DFT results

NiSnP (space group F-43m) by r²SCAN -> formation enthalpy 0.01 eV/atom
PbO₂ (space group I4₁/amd, #141) by HSE -> formation enthalpy -0.69 eV/atom; vs experimental value: PbO2 (plattnerite, P42/mnm): formation enthalpy = -277.4 kJ/mol (298.15 K)
MgTi2Zr (space group P4mm) by GGA-PBEsol -> wavenumber of the lowest-lying optical phonon at the Brillouin zone centre (negative if imaginary) 120.6 cm^-1, 300 K lattice-scattering resistivity in the basal plane 54.93 μΩ·cm, phonon-limited resistivity along the c axis at 300 K 68.15 μΩ·cm, λep 0.491, conduction-electron mean free path at 300 K 3.845 nm
Ti₂Ru₃Sn (space group P3̄m1, #164) by PET-OMat-S (machine-learned potential) -> V/N 15.3 Å^3/atom
Ba₂Sr₄ZrO₈ (space group I4/mmm, #139) by r²SCAN -> harmonic mean of the directional hole effective masses 0.870 m_e, highest Γ-point phonon frequency of the simulation cell 563.7 cm^-1, mixing enthalpy with respect to Fm3̄m Sr₆ZrO₈ and Fm3̄m Ba₆ZrO₈ 36.24 meV/atom
CsIF (space group I4/mmm, #139) by WC -> theoretical electronic band gap 1.91 eV
1T-VTe₂ (space group P3̄m1, #164), -4.5% biaxial strain in the (0001) plane, other dimensions held by r²SCAN+rVV10 -> theoretical electronic band gap 0.00 eV
TlIrS2 (space group R-3m) by PET-OMAD-S (machine-learned potential) -> formation enthalpy -0.39 eV/atom
CaLaZnIn (space group F-43m) by GGA-PBEsol -> elastic constant C44 37.05 GPa, free-carrier plasma energy averaged over all directions 3.293 eV, direction-averaged resistivity scaling figure of merit (ρ0λ) 23.54 10⁻¹⁶ Ω m², Poisson's ratio (Hill) 0.254, longitudinal wave velocity of the polycrystalline aggregate 3.877 km s⁻¹, speed of sound (shear waves, polycrystal) 2.226 km s⁻¹
Cs₂AgAuTe₂ (space group P6̄m2, #187), +0.5% uniaxial strain along [0001] by r²SCAN (remark: without LO-TO splitting) -> maximum zone-center phonon frequency (no LO-TO splitting) 135 cm^-1
ordered Sc₀.₅Ga₀.₂₅Al₀.₂₅N (space group P3m1, #156) by HSE -> wavenumber of the lowest-lying optical phonon at the Brillouin zone centre (negative if imaginary) 108.3 cm^-1
La₂Pd₃NiAl₂ (space group P3m1, #156) by DFT-LDA (remark: doubtful: it includes the strain energy of another functional's geometry) -> formation enthalpy -0.74 eV/atom
RuPt₄ (space group R3̄m, #166) by HSE -> density of states within about 0.2 eV of the Fermi energy 0.989 states/eV per atom
NiGaF₆ (space group R3̄, #148) by PBEsol+SOC -> maximum atom-resolved spin moment 0.815 Bohr magnetons, magnitude of the largest atomic orbital magnetic moment 0.054 Bohr magnetons
La2CuAu (space group Amm2) by GGA-PBEsol -> formation enthalpy -0.44 eV/atom
SrGe₂Br₆ (space group C2/m, #12) by rVV10 -> harmonic mean of the directional hole effective masses 1.147 m_e
Sr₂IrH₅ (space group I4mm, #107), +2.4% uniaxial strain along [001] by r²SCAN -> wavenumber of the lowest-lying optical phonon at the Brillouin zone centre (negative if imaginary) 112.2 cm^-1
CaHAs (space group Pnma, #62) by DFT-LDA -> bulk modulus B0 46 GPa
PbBrI (space group P21/m) by r²SCAN+rVV10 -> lattice constant a 7.367 Å, b lattice parameter 4.481 Å, c-axis lattice parameter 7.753 Å, density ρ 5.802 g/cm^3, mean nearest-neighbour distance 3.105 Å, average nearest-neighbor distance around I (CN = 3) 3.223 Å
Ti₂AuB₂ (space group Cmmm, #65) by PET-OMAD-S (machine-learned potential) -> wavenumber of the lowest-lying optical phonon at the Brillouin zone centre (negative if imaginary) 132.1 cm^-1
MnFeAl₂ (space group P4/mmm, #123), -1% biaxial strain in the (100) plane by r²SCAN-L -> density of states within about 0.2 eV of the Fermi energy 0.657 states/eV per atom, average vF 2.844 10⁵ m/s, spin polarisation near the Fermi level -60.29 %, maximum atom-resolved spin moment 2.318 Bohr magnetons
ε1-Cu₃Ge, +0.75% biaxial strain in the (001) plane by r²SCAN+SOC -> density of states within about 0.2 eV of the Fermi energy 0.259 states/eV per atom, E_strained − E_unstrained 0.664 meV/atom, mean in-plane normal stress in the tension-positive convention 1.286 GPa
HfPd₂Ag (space group I4/mmm, #139) by PET-OMat-S (machine-learned potential) -> V/N 16.8 Å^3/atom
HgTlInSnI4 (space group Cm) by r²SCAN+SOC (remark: doubtful) -> harmonic mean of the directional hole effective masses 0.373 m_e
Li4SnSiS6 (space group Cm) by r²SCAN -> wavenumber of the lowest-lying optical phonon at the Brillouin zone centre (negative if imaginary) 80.83 cm^-1
PbSe₂ (space group Pnnm, #58) by PET-OMat-S (machine-learned potential) -> formation enthalpy -0.30 eV/atom
V₂MoRh (space group P4/mmm, #123) by HSE -> wavenumber of the lowest-lying optical phonon at the Brillouin zone centre (negative if imaginary) 123.5 cm^-1
ordered Mg₀.₂₅Hg₀.₁₂₅Zn₀.₆₂₅Se (space group P3m1, #156) by GGA-PBEsol (remark: without LO-TO splitting) -> maximum zone-center phonon frequency (no LO-TO splitting) 331 cm^-1
Ba3SrC8 (space group C2), +1.8% shear strain between [100] and [010] by HSE (remark: without LO-TO splitting) -> maximum zone-center phonon frequency (no LO-TO splitting) 1939 cm^-1
ordered Al₁.₅Ga₀.₅O₃ (space group Pc, #7), +1% uniaxial strain along [010] by r²SCAN -> longest center-to-vertex distance in the O coordination polyhedron 2.136 Å, strain averaged over the two transverse directions -0.223 %
LuHfTaO₆ (space group P4₂nm, #102) by GGA-PBEsol -> ε(0) 29.9
SiO₂ (space group P6₃22, #182), +3.38% shear strain between [11-20] and [1-100] by PET-OMat-S (machine-learned potential) -> E_strained − E_unstrained 1.652 meV/atom, shear component of the stress tensor 1.124 GPa